r²SCAN gives a Ga atom (with a share of the trapped electrons; neighbours O at 1.91, 2.01, 2.01, 2.09 and 2.13 Å; nearest metal Ga at 2.73 Å; 1.72 Å from the defect) at an O vacancy (charge 0; the missing O was bonded to 4 Ga; nearest metals Ga at 1.2 Å, Ga at 1.7 Å, Ga at 2.2 Å, Ga at 2.5 Å and Ga at 3.5 Å) in amorphous-phase Ga₂O₃ (remark: such values missed their lab check; a learned potential made the glass) a ⁷¹Ga quadrupole coupling C_Q (eQV_zz/h) of -5.7 MHz and a η (EFG) of 0.34.

HISS gives a Ga vacancy near the interface of pseudomorphic Al0.5Ga0.5N on GaN(0001) (1.6 Å into the GaN from interface 2, the N face, (000-1), of GaN against Al0.5Ga0.5N, at a site bonded to 4 N) (remark: one site in one model; the defect moves or rebonds away from this site; not converged with the cell's size; a broken-symmetry spin state; the same calculation in HSE06 missed its lab check) a disproportionation energy U_eff for 2 D^q → D^(q+1) + D^(q−1), q = +2 of -0.85 eV.

r2SCAN+rVV10 on rev-vdW-DF2 geometries predicts that an ordered monolayer of the thiol C6H6S (R-SH → RS* + H*, R = phenyl, H* on a surface anion) on uncovered (110) surface of SnO₂ with the rutile structure (Γ = 4.66 molecules nm⁻², 2/cell) (remark: this kind of calculation missed its lab check; sensitive to the slab's thickness; such changes were mostly too negative; may be far off, as the layer closes the slab's gap) has a work function shift relative to the uncoated surface, from the vacuum potential step in the absence of band bending of -2.16 eV.

r²SCAN gives an In atom (bonded to 6 O; to 5 O without the defect; 3.55 Å from the defect) at an O vacancy with one H 2.8 Å away (charge -1; as H on metal; the missing O was bonded to 3 In; the metals nearest to the vacant site are In at 1.4 Å, Zn at 2.0 Å, Zn at 2.4 Å, In at 2.5 Å and Zn at 3.2 Å) in a-InZnO (In:Zn = 2:1) (remark: not checked against measurements; a learned potential made the glass; the structure isn't a minimum in HSE06; it may ionize in a larger cell; metals trap two of the electrons, and in HSE06 such forms are almost never as stable as charge +1; without the cell's charged background, about 0.2 eV higher per unit of positive charge; with the core hole its sign may differ) an initial-state ΔBE(In 1s) vs. the In mean in the defect-free film of -0.03 eV and an In 1s BE shift (initial state only, same atom, defective minus pristine) of -0.06 eV.